Compound, System, Functional, Remark, ALD window start temperature (temperature scan 50 to 400 °C) [°C]
thermal ALD of Rh on Rh(100) using Rh(acac)(cod) and H2O, "doses: 10 Pa for 2 s then 100 Pa for 10 s, with 5 s purges, acac: acetylacetonate, cod: 1,5-cyclooctadiene", a mean-field microkinetic model on r2SCAN+rVV10//rev-vdW-DF2 (worse than guessing on published processes), "this model missed its lab check; the model has no sink for the precursor's carbon, so any that stays limits growth; saturation is unsure, as dense layers rebuild the surface", 275
thermal Ni ALD on Ni(111) with Ni(iPr-dad)2 as the precursor and O2 as the co-reactant, "doses: 10 Pa for 2 s then 100 Pa for 10 s, with 5 s purges, iPr-dad: 1,4-diisopropyl-1,4-diazabutadiene", a mean-field microkinetic model on rev-vdW-DF2 (worse than guessing on published processes), "this model missed its lab check; the growth of metal is probably false, as such processes give oxides; may miss an oxide, with no Hubbard U; the model has no sink for the precursor's carbon, so any that stays limits growth; saturation is unsure, as dense layers rebuild the surface; rests on which adsorbates are assumed to crowd each other; the precursor may go on decomposing, so the real window may end far lower; the film may be impure", 250